r²SCAN predicts that ScNiSi<sub>2</sub>(1 1 0) surface (No. 63) (nonmagnetic calculation) has a work function of 3.73 eV.

GGA-PBEsol predicts that AgSn<sub>3</sub>P<sub>4</sub>(1 1 0) surface (No. 221) has a work function of 4.37 eV.

r²SCAN predicts that TaNiAs<sub>2</sub>(1 0 0) surface (No. 62) (nonmagnetic calculation) has a work function of 4.41 eV.